Computed values

When Na3LiH8O4Cl4 (C2/m) is calculated with SevenNet-0 (machine-learned potential), the E$_{f}$ is -1.4 eV/atom.
When TiCoSi (Pnma) is calculated with DFT (LDA), the E$_{f}$ is -0.9 eV/atom.
Experimentally, NiAl (Pm-3m) has a formation enthalpy of -28.3 kcal/mol (CsCl type, 298 K). When B2 nickel monoaluminide (Pm$\bar{3}$m) is calculated with DFT-PBE, the E$_{f}$ is -0.6 eV/atom.
When HfWCN (P3m1) is calculated with DFT-PBEsol, the E$_{f}$ is -0.7 eV/atom.
When a 2D form of ThTe$_{3}$ (thorium tritelluride) (P2$_{1}$/m) (1 layer) is calculated with r2SCAN+rVV10 (remark: doubtful: it includes the strain energy of another functional's geometry), the E$_{f}$ is -1.1 eV/atom.
We ran DFT-PBEsol on IrCo3Ni2 (P-3m1) and found that its E$_{f}$ is 0.1 eV/atom.
We ran DFT-PBE on orthorhombic SrCuO$_{2}$ and found that its E$_{f}$ is -1.7 eV/atom.
We ran SCAN on SnGeBiSb$_{3}$Te$_{8}$ (Pm) (remark: doubtful: it includes the strain energy of another functional's geometry) and found that its E$_{f}$ is 0.0 eV/atom.